Simulation summary

Task: estimate the B2GP-PLYP-D3(BJ)//ωB97X-D3(BJ) result for ion-pair production in the gas phase (e + ClO2 → ClO⁺ + O⁻ + e) (remark: not checked against measurements).
Answer: thermochemical onset at 0 K 11.83 eV

Task: estimate the B2GP-PLYP-D3(BJ)//ωB97X-D3(BJ) result for the ion-pair process e⁻ + CF3CF2CHF2 → [C2F5]⁻ + [CHF2]⁺ + e⁻ (gas phase) (parent molecule: 1,1,1,2,2,3,3-heptafluoropropane) (remark: not checked against measurements).
Answer: thermochemical onset at 0 K 10.68 eV